Calculated properties

Ag2HgGeS3Te (Cm), +3% biaxial strain in the (001) plane by GGA-PBEsol -> mean atomic volume 24.6 Å³/atom
AgRbH2I4 (I222) by r2SCAN+D3(BJ) -> directionally averaged hole effective mass (harmonic mean) 1.004 m0
β1-AlCu3, +2% biaxial strain in the (111) plane, other dimensions held by EAM (force field) -> ΔE vs. the undeformed cell 9.044 meV atom⁻¹, average of the two in-plane principal stresses (tension taken as positive) 5.247 GPa
MgIn8 intermetallic (I4/mmm) by HSE12s (remark: doubtful) -> density of states N(E) averaged over approximately E_F ± 0.2 eV 0.362 states/eV per atom